- stibnite Sb2S3 (Pnma), Zr substituting for Sb (3-fold site), 1 in 16: r²SCAN+rVV10+SOC (remark: doubtful: it includes the strain energy of another functional's geometry) substitution energy -3.12 eV
- Cu₂CdSiS₃Se (Cm), Te-on-S substitution (Te_{S}) (site 1 of 2), 1 of 12 replaced: HSE substitution energy 1.08 eV
- Ti₅In₁₁ (P4mm), Hg-on-In substitution (Hg_{In}) (site 1 of 7), 1 of 22 replaced: DFT-LDA (remark: doubtful: it includes the strain energy of another functional's geometry) substitution energy 0.05 eV
- ScIn2N3 (P-3m1), Mg substituting for Sc, 1 in 4: HSE (remark: doubtful: it includes the strain energy of another functional's geometry) substitution energy 4.06 eV